First-principles data

Within HSE06, Ca8Te3SeH8 [C2/m] (cell parameters taken from Sr8Te3SeH8) is found to have a calculated Eg (direct) of 1.918 eV.

Within DD-PBE0, SrCaMgPAs [Cmc21] (+2.4% isotropic strain within the (100) plane) is found to have a calculated Eg (direct) of 1.932 eV.

Within PBEsol, H3GaNF3 [Aem2] (+0.75% isotropic strain within the (010) plane) is found to have a calculated Eg (direct) of 5.527 eV.

ordered GeS0.2Se0.4Te0.4 [R-3m] was studied in HSE06, where its calculated Eg (direct) equals 0.432 eV.

Within DD-r2SCANH, Cs2NaCoC6N6 [Fm-3m] is found to have a calculated Eg (direct) of 9.936 eV.

RbK4CuAs2 [R-3m] was studied in HSE06, where its calculated Eg (direct) equals 1.529 eV.

ordered Mg0.5Cd0.5S0.875Se0.125 [P3m1] was studied in HSE06, where its calculated Eg (direct) equals 2.830 eV and its harmonic average of the effective mass of holes over crystal directions equals 0.644 mₑ.

Within HSE06+D3(BJ), C6H10S6 [C2] (at 6 gigapascals) is found to have a calculated Eg (direct) of 2.311 eV.

Rn [Fm-3m] was studied in MGGAC, where its calculated Eg (direct) equals 6.610 eV.

Within HSE06, MgZn5SiO8 [Immm] is found to have a calculated Eg (direct) of 3.538 eV and a median optical transition energy E_med of 12.00 eV.

Mg2Pb5S5Se2 [Cm] (cell parameters taken from Mg2Cd5S5Se2) was studied in r2SCAN, where its calculated Eg (direct) equals 1.464 eV.

Within HSEsol, RbKOsO2F4 [Cm] (at 12 gigapascals) is found to have a calculated Eg (direct) of 3.093 eV.

Within DD-PBE0, Na2InAlS4 [I-4] is found to have a calculated Eg (direct) of 4.317 eV.

Within HSE06, SrAg2SnS4 [I222] is found to have a calculated Eg (direct) of 2.026 eV.

CH4P2S [P21212] (at 0.5 GPa) was studied in HSE06+D3, where its calculated Eg (direct) equals 2.463 eV.

Within SCAN0, ordered RhSbSe0.25S0.75 [R3] (+3% biaxial strain in (0001), no Poisson relaxation) is found to have a calculated Eg (direct) of 2.652 eV.